DFT results

Q: What does a mean-field microkinetic model on r2SCAN+rVV10//rev-vdW-DF2 (worse than guessing on published processes) give for thermal ALD of Mo on Mo(110) from Mo(PhMe)2, then O2, then NH3 (doses: 10 Pa for 2 s then 100 Pa for 10 s then 100 Pa for 10 s, with 5 s purges) (remark: this model missed its lab check; depends on steps whose barriers are unknown; the model has no sink for the precursor's carbon, so any that stays limits growth; saturation is unsure, as dense layers rebuild the surface; no growth of Mo, with solid MoO2 favoured; that may be false, as this functional puts deposition too far uphill; the lack of growth may be false, as a ligand can't leave in the model)?
A: The net growth per cycle of molybdenum at a deposition temperature of 100 °C is 0.00 atoms/nm², the net growth per cycle of molybdenum at a deposition temperature of 200 °C is 0.00 atoms/nm² and the net growth per cycle of molybdenum at a deposition temperature of 300 °C is 0.00 atoms/nm².

Q: What does a mean-field microkinetic model on RPBE//rev-vdW-DF2 (worse than guessing on published processes) give for thermal ALD of MoSi2 on Si-terminated tetragonal MoSi2(112) from MoCl4, then SiHCl3, then H2 (doses: 10 Pa for 2 s then 100 Pa for 10 s then 100 Pa for 10 s, with 5 s purges) (remark: this model missed its lab check; some by-products' volatility is assumed; no growth of MoSi2; that may be false, as this functional puts deposition too far uphill; not yet steady)?
A: The net growth per cycle of molybdenum at a deposition temperature of 200 °C is 0.00 atoms/nm² and the net growth per cycle of silicon at a deposition temperature of 200 °C is 0.00 atoms/nm².

Q: What does a mean-field microkinetic model on optB88-vdW//rev-vdW-DF2 (worse than guessing on published processes) give for the Mo$_3$Si film grown by thermal ALD from sequential MoO$_2$Br$_2$ and SiH$_2$I$_2$ exposures, in that order, on Si-terminated Mo$_3$Si(110) (doses: 10 Pa for 2 s then 100 Pa for 10 s, with 5 s purges) (remark: this model missed its lab check; some by-products' volatility is assumed; saturation is unsure, as dense layers rebuild the surface; no growth of Mo3Si, with solid SiO2 favoured; that may be false, as this functional puts deposition too far uphill)?
A: The net growth per cycle of molybdenum at a deposition temperature of 200 °C is 0.00 atoms/nm², the net growth per cycle of silicon at a deposition temperature of 200 °C is 0.00 atoms/nm², the net growth per cycle of molybdenum at a deposition temperature of 300 °C is 0.00 atoms/nm², the net growth per cycle of silicon at a deposition temperature of 300 °C is 0.00 atoms/nm², the net growth per cycle of molybdenum at a deposition temperature of 400 °C is 0.00 atoms/nm² and the net growth per cycle of silicon at a deposition temperature of 400 °C is 0.00 atoms/nm².